{"compound": "TiSnPb2O6", "space_group": "P4mm", "method": "DFT (PBE)", "wavenumber of the lowest-lying optical phonon at the Brillouin zone centre (negative if imaginary) [1/cm]": 30.36, "average high-frequency dielectric constant": 5.923, "isotropically averaged refractive index n(λ → ∞)": 2.434, "birefringence n_∥ − n_⊥ relative to the optic axis": -0.103}
{"compound": "ZrHfGe2O8", "space_group": "I-4", "system": "ε_biax = +2% in the (100) plane", "method": "DFT (PBE)", "average electron effective mass [m_e]": 0.77}
{"compound": "Hf3TiO8", "space_group": "P2/m", "system": "at 3 GPa", "method": "DFT (PBE)", "mean atomic volume [A^3/atom]": 12.2}
{"compound": "K2Cs", "space_group": "P6_3/mmc", "system": "ε_biax = -3% in the (0001) plane", "method": "LAK", "electronic density of states near the Fermi level (within about 0.4 eV) [states/eV per atom]": 0.763}
{"compound": "scotlandite (PbSO3)", "system": "+2.25% biaxial strain parallel to (010), zero out-of-plane strain", "method": "DFT (PBEsol)", "avg. NN distance r_NN [Å]": 1.749, "smallest first-neighbour distance of oxygen [Å]": 1.540, "longest O–neighbour distance in the first coordination sphere [Å]": 1.552}
{"compound": "Zr2N2O", "space_group": "P21/m", "system": "started as P-1", "method": "SevenNet-l3i5 (machine-learned potential)", "relative energy E_rel (reference: P21/m structure) [meV per atom]": 0.00}
{"compound": "Ta2HfC2Si", "space_group": "P-3m1", "method": "MACE-MPA-0 (machine-learned potential)", "remark": "without LO-TO splitting", "highest Γ-point phonon frequency [1/cm]": 531}
{"compound": "YPbPI2", "space_group": "P-6m2", "system": "at 4 GPa", "method": "DFT (LDA)", "remark": "doubtful: the gap is so narrow that the bands may be crossed or inverted", "computed bandgap [eV]": 0.02}